DFT-PBEsol gives a ruthenium adatom on molybdenum (110) (remark: the same calculation in r2SCAN+rVV10 missed its lab check on metal adatoms) an Ead, free-atom reference (negative for exothermic adsorption) of -7.210 eV.
r²SCAN+rVV10 gives a copper adatom on tungsten (211) (remark: this method missed its lab check on metal adatoms; the program warned about an electronic state; the slab's magnetism may be an artefact) an Ead, free-atom reference (negative for exothermic adsorption) of -4.311 eV.
r²SCAN+rVV10 gives a single Ir atom adsorbed on a pseudomorphic Cu single layer on Ir(111) (remark: this method missed its lab check on metal adatoms; the added element's arrangement is assumed) an Ead, free-atom reference (negative for exothermic adsorption) of -4.787 eV.
DFT-PBEsol gives a fluorine adatom on copper (111) (remark: not checked against measurements) an Ead, free-atom reference (negative for exothermic adsorption) of -4.133 eV.
DFT-PBEsol gives an individual molybdenum atom adsorbed on the (0001) surface of ruthenium under an equibiaxial compressive strain of 1.5% (remark: the same calculation in r2SCAN+rVV10 missed its lab check on metal adatoms) an Ead, free-atom reference (negative for exothermic adsorption) of -5.995 eV.
r²SCAN+rVV10 predicts that a lone Ru atom adsorbed on Co(0001) with both in-plane lattice constants expanded by 3% (remark: this method missed its lab check on metal adatoms) has an Ead, free-atom reference (negative for exothermic adsorption) of -4.963 eV.
r²SCAN+rVV10 predicts that a C adatom on bare MgO(100) (remark: not checked against measurements) has an Ead, free-atom reference (negative for exothermic adsorption) of -2.803 eV.
r²SCAN+rVV10 gives a single Nb adatom on 1L-MoS2 (remark: this method missed its lab check on metal adatoms) an Ead, free-atom reference (negative for exothermic adsorption) of -2.633 eV.
rev-vdW-DF2 gives a single Au adatom on bare β-Mo2N(001) (remark: the same calculation in r2SCAN+rVV10 missed its lab check on metal adatoms) an Ead, free-atom reference (negative for exothermic adsorption) of -3.758 eV.
DFT-PBEsol gives a single molybdenum adatom on Ta(110) whose surface layer is a quarter Sb (remark: the same calculation in r2SCAN+rVV10 missed its lab check on metal adatoms; the adatom is metastable, as it's lower once it enters or rearranges the surface; the adatom is partly embedded, or the surface buckles under it; the added element's arrangement is assumed) an Ead, free-atom reference (negative for exothermic adsorption) of -5.353 eV.
DFT-PBEsol predicts that a single Rh adatom on a 2-ML pseudomorphic Cu film on Rh(111) (remark: the same calculation in r2SCAN+rVV10 missed its lab check on metal adatoms; the added element's arrangement is assumed) has an Ead, free-atom reference (negative for exothermic adsorption) of -4.503 eV.
r²SCAN+rVV10 predicts that a single Cu adatom on diamond(111), with one H on each top C atom (remark: this method missed its lab check on metal adatoms; a lower site between the capping atoms may have been missed) has an Ead, free-atom reference (negative for exothermic adsorption) of -0.482 eV.